DFT results

r2SCAN meta-GGA gives Ta₄BC₃ [Cmcm] a net moment of 0.00 μB per atom.

r2SCAN meta-GGA predicts that perovskite WNaO₃ has an energy of formation of -2.29 eV per atom.

r2SCANh gives ReTa₆La₄Rb₄SbO₂₈ [P1] a calculated band gap of 1.71 eV.

r2SCAN meta-GGA predicts that sodium silver titanium chloride (Na₂AgTiCl₆) [P3̄1c] has an energy of formation of -1.73 eV per atom.

r2SCAN+rVV10 gives the (001) surface of Tl2WO4 [P212121] a surface energy of 0.32 J/m².

r2SCAN meta-GGA gives Ti₂CH [R3̄m] an energy of formation of -0.77 eV per atom.

DD-r2SCANH predicts that AlMgCaPN₄ [I4̄] has an excess of the least direct gap over the band gap by DD-r2SCANH of 0.43 eV.

band alignment in G0W0 (on r2SCAN's bands) gives the (111̄) facet of ScAsO₄ [P2₁/c] an ionisation energy by G0W0 of 8.30 eV and an electron affinity by G0W0 at the most stable face of 3.85 eV.

OFR2 predicts that Mn2NbGa [Fm-3m] has an energy of formation of -0.20 eV per atom.

HSE06 hybrid DFT gives H-type La₂Si₂O₇ [P1̄] a calculated band gap of 6.84 eV.

r2SCAN+rVV10 gives KSi2Se4 [C2/m] a net moment of 0.00 μB per atom.

r2SCAN meta-GGA predicts that Ba₃NTe [P6₃/mmc] has a density of 5.67 g/cm³, an energy above competing phases of 94 meV/atom, a cohesive energy of 3.75 eV/atom and a states at Fermi level of 0.75 per eV per atom.

DFT (PBEsol) predicts that Na3Al2V3O12 [Ia-3d] has a bulk modulus of 101 GPa.

r2SCAN meta-GGA gives titanium mercury nitride (Ti₂Hg₂N) [P3̄m1] a mean surface energy of the equilibrium shape of 1.10 J/m², a share of the equilibrium shape on its main form of face of 44 %, a flatness of the equilibrium shape of 1.23, an elongation of the equilibrium shape of 1, a sphericity of the equilibrium shape of 0.87 and a formation energy of a 5 nm particle of -0.752 eV per atom.

r2SCAN meta-GGA gives AlGaBeGeN₄ [Pc] a volume of 10.1 Å³ per atom.

r2SCAN meta-GGA predicts that the (001) facet of thallium rhodium oxide (TlRh₂O₄) [P2₁/m] has an adsorption energy of O by r2SCAN of 3.50 eV.